Simulation summary

At the r2SCAN molecular dynamics level, the recoil ejection of SiCl from the surface of OH/H-terminated Si(100)-(2×1) (one of each per dimer, all OH on the same side of the row) after replacement of 0.8 OH per nm² by Cl (single 10.16 eV recoil event, entire SiCl fragment knocked perpendicularly away from the surface, initially held by 3 Si–Si bonds with its Si atom 2.10 Å lower than the highest atom, lateral cell area 1.18 nm², 0 K) shows a magnetization integrated over the atomic spheres of the SiCl at 112.3 fs of 0.12 Bohr magnetons and a magnetization integrated over the atomic spheres of the SiCl at 146.8 fs of 0.28 Bohr magnetons.